Compound & Symmetry & Case & Functional & Remark & Magnetic moment [μB/atom] \\
\hline
MoFeO4Cl & No. 129 & 2D slab, 2-layer & HSE03 & not the ground state & 0.71 \\
Co3AgCu2 & Pm & - & hybrid DFT (HSE06) & - & 1.04 \\
CdNi6Mn & No. 123 & - & DFT-PBEsol & - & 0.68 \\
Ga5Mn2 & No. 127 & (100) surface, 8.7 Å slab & r2SCAN+rVV10 & - & 0.89 \\
HfMnO4 & P2/c & - & DFT (r2SCAN) & not the ground state & 0.50 \\
ZrTbSb & No. 139 & - & PBEsol+SOC & - & 2.03 \\
MnFe2Al3 & P4/mmm & - & N12 & - & 0.47 \\
Cu5O8 & No. 216 & - & DFT-PBEsol & - & 0.36 \\
Sn6Ru4Gd & No. 121 & (100) surface, 10.2 Å slab & hybrid DFT (HSE06) & - & 0.84 \\
Rb3Mn2Br7 & I4/mmm & (100) surface, 7.9 Å film & hybrid DFT (HSE06) & not the ground state & 0.83 \\
Ni2Pt & - & (010) surface slab, ≈11 Å thick, Ni → Pd substitution at the outermost Ni sites & HISS & doubtful: the cells may be in different spin or electronic states, so their differences needn't come from the stated change & 0.68 \\
SrLaNiO4 & I4mm & (100) surface, 9.5 Å film & hybrid DFT (HSE06) & - & 0.14 \\